Σ5(310) Ta GB with two segregated Si atoms was studied in our DFT code (PBE), where its grain boundary formation energy equals -0.959 J/m^2, its strengthening/embrittling energy (positive if embrittling) equals -0.893 eV per solute and its GB excess volume equals 0.810 Å. La2C2Cl (C2/m) was studied in r²SCAN+rVV10, where its ρ_calc equals 5.52 g/cm³, its energy above the lowest-energy combination of other phases equals 56 meV/atom, its cohesive energy equals 6.17 eV/atom and its electronic density of states at the Fermi level N(E_F) equals 0.46 per eV per atom. Within r²SCAN, Mo2BC (Cmcm) is found to have a formation energy of -0.28 eV/atom. YZnAsO (R-3m) was studied in r²SCAN, where its ρ_calc equals 5.85 g/cm³ and its cohesive energy equals 4.85 eV/atom. CuAu-ordered Ga2AsP was studied in r²SCAN+rVV10, where its net magnetic moment μ equals 0.00 μB per atom. Within VASP (RPBE), Ag3Pt/Re(0001) under +0.8% strain at 90 °C is found to have a lowest energy of exchange with the subsurface layer of 0.86 eV, an adsorption energy per adsorbed CO of -1.37 eV, a ν_M–CO (atop) of 461 cm-1 and a C–O stretching frequency of atop CO of 2031 cm-1. Within r²SCAN, a LuIrGe2(001) slab (Immm) is found to have a r2SCAN energy change on adsorption of CH4 without dissociation of -0.31 eV. FeBe3Al2 (R-3m) was studied in r²SCAN, where its net magnetic moment μ equals 0.07 μB per atom. Within r²SCAN, the (110) surface of ScOF (Fdd2) is found to have an E_surf of 0.89 J/m^2. Within r²SCAN, La2ON (I41/amd) is found to have a ρ_calc of 7.18 g/cm³, an energy above the lowest-energy combination of other phases of -70 meV/atom, a cohesive energy of 6.24 eV/atom and an electronic density of states at the Fermi level N(E_F) of 0.30 per eV per atom. Within r²SCAN+rVV10, Ca3Pb2Bi2O12 (R-3) is found to have a ρ_calc of 7.06 g/cm³ and a cohesive energy of 4.53 eV/atom. CaScMg2Si2 (Pmn21) was studied in r²SCAN, where its calculated energy gap equals 0.00 eV. HoNiTe2 (P-3m1) was studied in r²SCAN, where its ρ_calc equals 7.30 g/cm³, its energy above the lowest-energy combination of other phases equals 180 meV/atom and its electronic density of states at the Fermi level N(E_F) equals 0.33 per eV per atom. Within VASP (HSE06), NV (q = −1) in diamond in the strain state (+1%, +0.5%, 0%) is found to have an axial ZFS parameter of 3210 MHz, a zero-field splitting parameter E of 11.6 MHz, a contact hyperfine parameter a for ¹³C on site C1 of 111 MHz and a ¹³C dipolar hyperfine coupling b at C1 of 28.2 MHz. orthorhombic Sb2Se3 (Pnma) was studied in r²SCAN+rVV10, where its ρ_calc equals 5.74 g/cm³, its energy above the lowest-energy combination of other phases equals -51 meV/atom and its cohesive energy equals 3.03 eV/atom. As measured, it has a density of 5.81 g/cm³ (orthorhombic, 298 K) and a cohesive energy of 2.82 eV per atom (heats of formation). LaHoAl4 (F-43m) was studied in r²SCAN, where its mean atomic volume equals 21.1 Å³/atom. PuRh (Cmcm) was studied in r²SCAN, where its formation energy equals -0.63 eV/atom. Within r²SCAN, Hf2SnC MAX phase is found to have a mean atomic volume of 17.3 Å³/atom. LiBaPO4 (P63) was studied in r²SCAN, where its formation energy equals -2.93 eV/atom. CsLiS (P4/nmm) was studied in HSE, where its calculated minimum vertical gap between the valence and conduction bands equals 3.46 eV. Within r²SCAN, LuYNi (Pnma) is found to have a formation energy of -0.28 eV/atom. Within r²SCAN+rVV10, KLa2PTe2 (P-3m1) is found to have a mean atomic volume of 34.2 Å³/atom. a Hf2Bi(001) slab (C2/m) was studied in r²SCAN+rVV10, where its E_surf equals 0.80 J/m^2. Within our DFT code (PBEsol), HfO2: polar orthorhombic HfO2 with 1 C and 1 Zr added, and 1 Hf and 2 O removed, in charge state +2, structure b40c4b is found to have an energy relative to the initial configuration of 0.71 eV.